- TiWCN [P3]: PET-OMat-S (machine-learned potential) volume 10.9 Å³ per atom
- GeSi₂ [Cm], (001)-plane biaxial strain: +0.75%: Tersoff (force field) volume 21.0 Å³ per atom